First-principles data

formula & case & method & remark & result \\
\hline
perovskite SrTiO3 with 1 La for Sr and 1 Li for Sr in 8 formula units & lowest arrangement found, stress-free, space group Amm2, pseudocubic axes a ≤ b ≤ c, single domain at 0 K and fixed strain & r2SCAN+rVV10 with PBEsol's Born charges and ε∞ & this method missed its lab check; the cell is polar, so this may be a frozen ferroelectric's response; omits the quantum motion that keeps real SrTiO3 non-polar & orientationally averaged static dielectric constant 93.3; zero-frequency relative permittivity along a 147; total (electronic + ionic) dielectric constant along b 66.5; static relative permittivity along the c axis 66.5 \\
polar orthorhombic (Pca21) Hf0.5Zr0.5O2 with Al on 6.25% of the cation sites and compensating vacancies on 1.56% of the O sites & (001) film at +1% biaxial strain, one quasi-random Hf15Zr15Al2O63 cell & DFT (r2SCAN) & not checked against measurements & mean static dielectric constant at fixed strain 26.8; film k value (static, out-of-plane, fixed strain) 30.3; average high-frequency dielectric constant ε∞ 4.75; static relative permittivity εr along the long axis a at constant strain 20.9; static dielectric tensor component ε22 at constant strain 29.4; static dielectric constant parallel to the polarization axis c at constant strain 30.3 \\
rock-salt MgO with 2 Ba for Mg in 16 formula units & one quasi-random cell, stress-free, space group Fmm2, pseudocubic axes a ≤ b ≤ c, single domain at 0 K and fixed strain & r2SCAN+rVV10 with PBEsol's Born charges and ε∞ & this method missed its lab check; the rock-salt cell is partly reconstructed; r2SCAN+rVV10 misses the rise in permittivity seen in real (Be,Mg)O films & orientationally averaged static dielectric constant 11.6; zero-frequency relative permittivity along a 9.94; total (electronic + ionic) dielectric constant along b 12.4; static relative permittivity along the c axis 12.4 \\
ZrO2 with the monoclinic P21/c structure, Al acceptors on 6.25% of the cation sublattice, O-site vacancies (1.56%) providing charge compensation & lattice-matched to the polar phase's (001) plane under +1% biaxial strain, own minimum-energy orientation, cation disorder from a single Zr30Al2O63 SQS & DFT-PBEsol & not checked against measurements & mean static dielectric constant at fixed strain 19.6; static out-of-plane κ at fixed strain, long and twofold axes in the film plane 22.6; average high-frequency dielectric constant ε∞ 5.16; smallest principal component of the clamped static dielectric tensor 16.5; intermediate principal value of the clamped static dielectric tensor 19.5; highest principal static k value at fixed strain 22.7 \\
t-phase (P42/nmc) Hf0.5Zr0.5O2 with Gd and Ga dopants on 3.12% and 3.12% of the cation sites and compensating vacancies on 1.56% of the O sublattice & zero external stress, random alloy modelled by one Hf15Zr15GdGaO63 SQS & r2SCAN+rVV10 & this method missed its lab check; the tetragonal cell is distorted, and is tetragonal only on average & mean static dielectric constant at fixed strain 47.0; smallest principal component of the clamped static dielectric tensor 18.9; intermediate principal value of the clamped static dielectric tensor 43.9; highest principal static k value at fixed strain 78.0 \\
Hf0.5Zr0.5O2:Ca (Pca2₁, 6.25% cation-site substitution, 3.12% of O sites vacant for charge balance) & (111) film, equibiaxial strain -2%, one SQS realization, cell contents Hf15Zr15Ca2O62 & DFT (LDA) & not checked against measurements & mean static dielectric constant at fixed strain 23.3; film k value (static, out-of-plane, fixed strain) 24.6; average high-frequency dielectric constant ε∞ 5.19; static relative permittivity εr along the long axis a at constant strain 19.3; static dielectric tensor component ε22 at constant strain 22.4; static dielectric constant parallel to the polarization axis c at constant strain 28.1 \\
tetragonal P42/nmc Hf0.5Zr0.5O2 co-doped with Ga on 6.25% of cation sites and F on 3.12% of anion sites & zero external stress, random alloy modelled by one Hf15Zr15Ga2O62F2 SQS & hybrid DFT (HSE06) & the same calculation in r2SCAN+rVV10 missed its lab check; the tetragonal cell is distorted, and is tetragonal only on average; the cell is held, and may deform if free & mean static dielectric constant at fixed strain 35.7; smallest principal component of the clamped static dielectric tensor 18.7; intermediate principal value of the clamped static dielectric tensor 36.9; highest principal static k value at fixed strain 51.6 \\
tetragonal (P42/nmc) ZrO2 with Ce on 6.25% of the cation sites & clamped to the polar phase's (001) plane at -1% biaxial strain, in its own lowest orientation, one quasi-random Zr30Ce2O64 cell & DFT (LDA) & the same calculation in r2SCAN+rVV10 missed its lab check & mean static dielectric constant at fixed strain 38.6; static κ normal to the film at fixed strain, in-plane fourfold axis 47.8; smallest principal component of the clamped static dielectric tensor 21.3; intermediate principal value of the clamped static dielectric tensor 46.7; highest principal static k value at fixed strain 47.8 \\